First-principles data

When Sr4HfTiO8 [Cmmm] is calculated with HSE06, the formation energy is -3.26 eV per atom.